First-principles data

Ba4Mn3ThO12 (space group R-3m, #166) by r2SCAN+U shifted to the HSE06 gap => direct optical absorption onset E_onset at 1 μm⁻¹ 4.21 eV, calculated absorption onset energy minus bandgap 0.13 eV, direct optical absorption onset E_onset at 10 μm⁻¹ 4.35 eV, α_dir(589 nm) 0.00 per μm, ideal solar cell efficiency for a 0.5 μm thick absorber with direct absorption only 0.0 %
Rb4Cd3F10 (space group I4/mmm) by r2SCAN shifted to the HSE06 gap => direct optical absorption onset E_onset at 1 μm⁻¹ 6.89 eV, calculated absorption onset energy minus bandgap 1.45 eV, direct optical absorption onset E_onset at 10 μm⁻¹ 7.44 eV, α_dir(589 nm) 0.00 per μm, ideal solar cell efficiency for a 0.5 μm thick absorber with direct absorption only 0.0 %
TlAgThCl6 (space group P-31c) by r2SCAN+rVV10 shifted to the HSE06 gap => direct optical absorption onset E_onset at 1 μm⁻¹ 5.10 eV, calculated absorption onset energy minus bandgap 0.31 eV, direct optical absorption onset E_onset at 10 μm⁻¹ 5.34 eV, α_dir(589 nm) 0.00 per μm, ideal solar cell efficiency for a 0.5 μm thick absorber with direct absorption only 0.0 %
Ba3ScRhO6 (space group R-3c, #167) by r2SCAN shifted to the HSE06 gap => direct optical absorption onset E_onset at 1 μm⁻¹ 4.11 eV, calculated absorption onset energy minus bandgap 0.09 eV, direct optical absorption onset E_onset at 10 μm⁻¹ 4.31 eV, α_dir(589 nm) 0.00 per μm, ideal solar cell efficiency for a 0.5 μm thick absorber with direct absorption only 0.0 %
Rb3VOF5 (space group I4mm, #107) by r2SCAN+U shifted to the HSE06 gap => direct optical absorption onset E_onset at 1 μm⁻¹ 6.58 eV, calculated absorption onset energy minus bandgap 2.40 eV, direct optical absorption onset E_onset at 10 μm⁻¹ 6.63 eV, α_dir(589 nm) 0.00 per μm, ideal solar cell efficiency for a 0.5 μm thick absorber with direct absorption only 0.0 %
TlCuInF6 (space group Imma) by r2SCAN shifted to the HSE06 gap => direct optical absorption onset E_onset at 1 μm⁻¹ 4.42 eV, calculated absorption onset energy minus bandgap 0.24 eV, direct optical absorption onset E_onset at 10 μm⁻¹ 4.50 eV, α_dir(589 nm) 0.00 per μm, ideal solar cell efficiency for a 0.5 μm thick absorber with direct absorption only 0.0 %
scandium aluminate perovskite by r2SCAN shifted to the HSE06 gap => direct optical absorption onset E_onset at 1 μm⁻¹ 6.90 eV, calculated absorption onset energy minus bandgap 0.33 eV, direct optical absorption onset E_onset at 10 μm⁻¹ 7.09 eV, α_dir(589 nm) 0.00 per μm, ideal solar cell efficiency for a 0.5 μm thick absorber with direct absorption only 0.0 %
Sr3BiV3O12 (space group C2/m, #12) by r2SCAN shifted to the HSE06 gap+SOC => direct optical absorption onset E_onset at 1 μm⁻¹ 4.09 eV, calculated absorption onset energy minus bandgap 0.08 eV, direct optical absorption onset E_onset at 10 μm⁻¹ 4.18 eV, α_dir(589 nm) 0.00 per μm, ideal solar cell efficiency for a 0.5 μm thick absorber with direct absorption only 0.0 %